MgHfAsP in P2/m; DFT (r2SCAN); N(E) within ~0.4 eV of E_F: 0.138 states/eV per atom; frequency of the highest optical mode at Γ in the computed cell: 308.1 cm⁻¹; enthalpy of mixing ΔH_mix from the R-3m end members MgHfAs2 and MgHfP2: 9.669 meV atom⁻¹
Y2Ir3Ga in R-3m; PBEsol+SOC; N(E) within ~0.4 eV of E_F: 0.679 states/eV per atom